r²SCAN with half a core hole gives an O atom (neighbours In at 2.15 Å (which has 6 O), In at 2.19 Å (6 O), In at 2.25 Å (6 O), In at 2.27 Å (6 O)) in amorphous In-Ga-Zn oxide (In:Ga:Zn = 2:1:1) (defect-free, quenched sample 3, 1 eV broadening, energy scale calibrated to ZnO's measured peak) (remark: not checked against measurements; a learned potential made the glass) an O K-edge absorption cross section at the 1st of 3 peaks of 1.20 Mb, an oxygen K-edge photoabsorption cross section at peak 2 of 3 of 0.98 Mb and an O K-edge XAS peak height (absolute cross section, 3rd of 3 peaks) of 0.41 Mb.
r²SCAN+rVV10 gives a C atom (in C2H5Al; bonded to 3 H and C) of reacted AlEt3 (split into C2H5Al (on W) and 2 × C2H5 (on W)) on clean W(110) (surface coverage 0.88 nm⁻²) (remark: other products may be lower) a C–H bond length of 1.09 angstrom, a length of the C–C bond of 1.53 angstrom and a height relative to the topmost heavy atom of the surface before adsorption of 4.6 angstrom.
LAK with a full core hole on r²SCAN geometries predicts that an O atom (of a hydroxyl; neighbours Ga at 2.02 Å (which has 5 O), In at 2.06 Å (5 O); H at 0.981 Å; 0.98 Å from the defect) at interstitial H (charge +1; as a hydroxyl; nearest metals Ga at 2.5 Å, Ga at 2.6 Å, Zn at 2.6 Å, In at 2.7 Å and Ga at 2.9 Å) in amorphous InGaZnO4 of low density (5.24 g/cm³) (remark: such values missed their lab check; a learned potential made the glass) has an O K-edge absorption onset shift relative to the same atom without the defect of 2.21 eV and a centre-of-gravity shift of the O K-edge absorption spectrum with respect to the same atom in the defect-free cell of 1.09 eV.
r²SCAN+rVV10 gives the reaction SiH2Cl2(g) → SiHCl2* + H* (dissociative adsorption) at the two atoms of one dimer (bare Si and bare Si) on clean Si(001)-(2×1) with one C atom in the nearest equivalent top-layer site not bonded to the reaction site (surface cell area 2.36 nm²) (remark: not checked against measurements) an adsorption energy of the reactant before it reacts (negative values mean binding) of -0.46 eV and an energy change on going from the separated reactants to the product of -2.49 eV.
DFT (LDA) predicts that rutile TiO2 with 1 Ti replaced by Sn in a supercell of 8 formula units ((110) film with the in-plane lattice parameters of MoO2, Cm symmetry, ideal rutile axes ordered a ≤ b, one domain, cell shape and volume fixed, 0 K) (remark: the same calculation in r2SCAN+rVV10 missed its lab check; the cell is polar, so this may be a frozen ferroelectric's response; undoped rutile TiO2 comes out much too soft) has a smallest principal static dielectric constant εs,min of 29.9, an intermediate principal value of the static permittivity tensor of 69.2 and a largest principal static dielectric constant of 71.8.
RPBE//rev-vdW-DF2 gives loss of one H atom from adsorbed CH3CHCH to the surface, forming CH3CCH* and H*, on Al-terminated RuAl(100) (remark: not checked against measurements; the program warned about an electronic state) a reaction energy at infinite separation of the adsorbed species of 0.44 eV.
RPBE at r²SCAN's lattice predicts that the (Ti_Hf–N_O) defect complex in monoclinic hafnium(IV) oxide (charge +3, at a 3-fold site of O, C1 symmetry, local vibrational mode: the only one) (remark: its lab check passed, but had no case like this; the structure may be metastable in r2SCAN) has a wave number within the harmonic approximation of 900 cm^-1.
rev-vdW-DF2 predicts that the surface reaction Mo(NH)I(ads) → Mo(NH)(ads) + I(ads) on the Mo/N-terminated (001) plane of β-Mo2N (remark: this method missed its lab check; the program warned about an electronic state) has an activation energy from the adsorbed reactant of 0.41 eV.
rev-vdW-DF2//r²SCAN+rVV10 predicts that the etch step (*Ge)2(*GeH)SiF + HF(g) → (*Ge)(*GeH)SiF2 + *GeH (HF breaking the Si-Ge back bond) on Si0.5Ge0.5(100)-(2×1):H (one H per dimer atom) (reacting Si: initial d(Si-F) = 1.61 Å, d(Si-Ge) = 2.38, 2.39, 2.45 Å, 2.39 Å bond broken, 1.22 nm² supercell) (remark: r2SCAN+rVV10 missed its lab check on barriers; one random arrangement of the alloy) has an activation energy Ea with respect to the adsorbed reactant state of 1.41 eV, an ETS (relative to separated reactants) of 1.06 eV and an Ea,rev of 1.77 eV.
ωB97M-V/SMD//B3LYP-D4 with 12 explicit outer waters gives the uncharged aqueous species [Cu(HS)(H2O)] (linear, singlet; ligand, in any protonation state: sulfide) a sum of IAO charges on the outer-shell water molecules of 0.06 e.
RPBE//rev-vdW-DF2 predicts that SiF2/Mo(321) (remark: the same calculation in rev-vdW-DF2 missed its lab check on binding energies) has a harmonic free energy of adsorption at 10 Pa and 200 °C of -1.10 eV, a harmonic free energy of adsorption at 10 Pa and 300 °C of -0.84 eV and a harmonic free energy of adsorption at 10 Pa and 400 °C of -0.59 eV.
LAK with a full core hole on r²SCAN geometries predicts that an O atom (neighbours Ga at 1.87 Å (which has 4 O), Zn at 1.94 Å (4 O), In at 2.12 Å (5 O)) in amorphous InGaZnO_x (In/Ga/Zn molar ratio 1/3/6) (quenched structure 1, no defects, broadening of 1 eV, energy axis shifted so the ZnO peak matches experiment) (remark: such values missed their lab check; a learned potential made the glass) has an O K-edge onset energy (σ = 0.25 Mb) of 531.50 eV, an intensity-weighted mean energy of the O K-edge absorption (528–548 eV) of 538.73 eV, an energy of the 1st of 3 peaks in the oxygen K-edge X-ray absorption spectrum of 533.7 eV, an energy of the 2nd of 3 peaks in the O K-edge XANES of 538.9 eV and an O K-edge absorption peak energy (3rd of 3 peaks) of 543.9 eV.
LC-ωPBE-D3(BJ)/SMD//B3LYP-D4 gives the Ge-Si bond-breaking step in wet etching of SiGe (modeled by the Ge(SiH3)F2-SiH3 cluster) by liquid water (+3 explicit H2O, pure H2O, direct, no adduct) (remark: this method missed its lab check; ωB97M-V's barriers for Ge and SiGe are far above those from measured etch rates) a Gibbs energy of activation at 25 °C taken as the largest increase from the reactants or any preceding minimum of 170.6 kJ mol⁻¹ and a log10(k_Eyring/s⁻¹) per bond at 25 °C in pure water of -17.1.
r²SCAN on r²SCAN+rVV10 geometries gives a surface Ru atom (bonded to 9 Ru, and to Hf of the adsorbate; level with the adsorbate-free surface's top heavy atom) beside intact adsorbed HfF4 on clean Ru(0001) (surface coverage 0.99 nm⁻²) a ground-state Bader charge of Ru of -0.40 e and a final-state Bader charge of Ru, including the core-hole charge of -0.66 e.
r²SCAN+rVV10 gives ZrCl4 on C-type (bixbyite) Y2O3(111) after fluorination to 3.1 bridging F per square nanometre (coverage 0.52 × 10¹⁴ cm⁻², molecular state) (remark: not checked against measurements; partly dissociated, with a bond stretched by over 18%; at best metastable, as a reacted form is lower in r2SCAN+rVV10) an adsorption energy E_ads (negative = exothermic) of -3.25 eV.
r²SCAN+rVV10 predicts that the tetragonal (P42/nmc) phase of HfO2 doped with Sc on 6.25% of cation sites, with 1.56% of the O sites vacant for charge compensation (fully relaxed Hf30Sc2O63 supercell, one special quasi-random structure) has an average Bader charge per Sc atom of 2.13 e, an average Bader charge per Hf atom of 2.74 e and an average Bader charge per O atom of -1.37 e.